Calculated properties

[PET-MAD-S 1.6 (machine-learned potential)] Ga2SbP2As (Pmm2): min. optical phonon freq. at Γ (imag. as negative) = -77.32 cm⁻¹
[DFT (r2SCAN)] Pt2Pd5 (C2/m), (001)-plane biaxial strain: +2%: density of states within about 0.2 eV of the Fermi energy = 1.870 states/eV per atom, E_strain = 6.544 meV per atom, half-trace of the in-plane stress tensor (compression negative) = 3.286 GPa
[SevenNet-0 (machine-learned potential)] LaNi12B6 (R-3m) (remark: without LO-TO splitting): highest phonon wavenumber at q = 0 (without LO–TO splitting) = 564 cm⁻¹
[r²SCAN+D3(BJ)] Sb3AsS3 (R-3m), +0.75% biaxial strain in the (0001) plane: calculated bandgap energy = 0.00 eV
[DFT (r2SCAN)] Cs2MnF6 (P-3m1): me* = 5.09 mₑ
[DFT (r2SCAN)] Ti4CoCu8Al3 (P4/mmm), (001)-plane biaxial strain: +1.6% (remark: doubtful): E_strain = 2.624 meV per atom, half-trace of the in-plane stress tensor (compression negative) = 1.876 GPa
[PET-OMAD-S (machine-learned potential)] Zr3Rh2Ga4 (P-6), at 16 GPa: volume = 15.3 Å³ per atom
[hybrid DFT (HSE06)] AuGaCl4 (I-4): calculated bandgap energy = 3.70 eV
[DFT (r2SCAN)] ZrGe2 (I4/mmm): calculated bandgap energy = 0.00 eV; vs observed: ZrGe2 (oC12 (ZrSi2), Cmcm): band gap = 0 eV (a metal, no gap)
[DFT (r2SCAN)] RbLiGeF6 (P312), (11-20)-plane biaxial strain: +2%: volume = 15.6 Å³ per atom
[HSEsol] In2AlP2As (P3m1): strong-absorption edge at α = 10 × 10⁴ cm⁻¹ = 2.668 eV, power reflection coefficient at 589 nm = 29.76 %, n at 589 nm = 3.394, imaginary refractive index (589 nm) = 0.142, n at 193 nm = 1.601, imaginary refractive index (193 nm) = 2.696
[DFT-PBEsol] Ca2Ag (Pnma): volume = 31.8 Å³ per atom
[DFT (LDA)] Ta2Pt2AlIn (P-4m2) (remark: doubtful): low-frequency dielectric constant = 28.4
[DFT-PBEsol] Pt7Ag (Fm-3m): volume = 15.1 Å³ per atom
[r²SCAN+rVV10] B3N2As (R32), (0001)-plane biaxial strain: -2.25%: ε⊥ (normal to the (0001) plane) = 1.107 %
[hybrid DFT (HSE06)] Si5Ge4Sn (Imm2), under uniaxial strain of -1.2% in the [001] direction: calculated min. direct gap = 0.611 eV, E_strain = 1.170 meV per atom, applied uniaxial stress (σ > 0 for tension) = -1.333 GPa
[DFT-PBEsol] Mn2CoIn (F-43m), (001)-plane biaxial strain: +2.4% (remark: doubtful): orbital moment of the most magnetic element = 0.015 μ_B, E_strain = 6.336 meV per atom, half-trace of the in-plane stress tensor (compression negative) = 2.740 GPa
[r²SCAN+rVV10] Ta4MoSSe9 (R3m), (0001)-plane biaxial strain: -1.2%: ε⊥ (normal to the (0001) plane) = 0.459 %
[DFT (r2SCAN)] InSc2Al4N7 (R3m): me* = 0.42 mₑ
[HSE06@PBE] NaNCO (R3m): calculated bandgap energy = 5.88 eV
[TASK] FeBiO4 (I41/a), at 6 GPa: net magnetization = 0.52 Bohr magnetons per atom
[hybrid DFT (HSE06)] MnBiO4 (I4_1/amd), ↑↓↑↓ spin order: calculated bandgap energy = 1.60 eV
[DFT (LDA)] NpSn3 (Pm-3m), (001) biaxial strain, ε∥ = +4.5%, ε⊥ = 0: density of states within about 0.4 eV of the Fermi energy = 1.847 states/eV per atom, highest spin moment of any atom = 3.764 μ_B, E_strain = 47.66 meV per atom, half-trace of the in-plane stress tensor (compression negative) = 6.319 GPa; vs observed: unstrained NpSn3 (AuCu3 type, Pm-3m): ordered moment = 0.3 μB (for Np, Mössbauer resonance)
[hybrid DFT (HSE06)] Ti4CdAg (Pmmn): Debye temperature from elastic constants = 349.6 K
[hybrid DFT (HSE06)] BaAgAlF6 (P312): calculated min. direct gap = 5.115 eV, median photon energy of the optical transitions = 16.57 eV
[DFT (r2SCAN)] InBi (P-6m2), under uniaxial strain of -2% in the [0001] direction: lattice parameter along the a axis = 3.422 Å, mass density = 9.106 g cm⁻³, mean NN distance = 3.422 Å, shortest In–neighbor distance in the first coordination shell = 3.422 Å, maximum distance from In to its first-shell neighbors = 3.519 Å, average transverse strain = 0.764 %
[SCAN] KYIn2Cl6 (R3): me* = 0.97 mₑ
[DFT-PBEsol] K5CuO2Te (P4/mmm): E_form = -1.10 eV atom⁻¹
[DFT-PBEsol] Sb6TeSe3 (Pm), (100)-plane biaxial strain: +1.2%: volume = 28.5 Å³ per atom
[SevenNet-l3i5 (machine-learned potential)] Pt2AuCu2Pd3 (C2/m), under uniaxial strain of +2.4% in the [010] direction: E_strain = 1.857 meV per atom, applied uniaxial stress (σ > 0 for tension) = 1.715 GPa
[DFT-PBEsol] Ta5Nb3Mn4In4 (I4mm), at 2.5 GPa: calculated bandgap energy = 0.00 eV
[DFT (r2SCAN)] In3Al3P2As4 (P3m1), (0001)-plane biaxial strain: -0.75% (remark: doubtful): me* = 0.10 mₑ